DFT results

DFT (r2SCAN) predicts that triclinic Ba$_{2}$Mg$_{7}$F$_{18}$ in P$\bar{1}$ has a m$_{e}$* (DOS) of 0.51 mₑ, a conduction band effective density of states N$_{c}$ at 300 K of 9.2e+18 cm⁻³, a CB1–CB2 separation of 1.48 eV, a m$_{h}$ of 30 mₑ, a DOS effective mass m*$_{DOS}$ (holes) of 25 mₑ and a valence-band effective DOS at 300 K of 3.1e+21 cm⁻³.
DFT (r2SCAN) gives tetragonal Ba$_{2}$NiAsN in P4/mmm a magnetic moment on the nickel atom of 0.08 μB.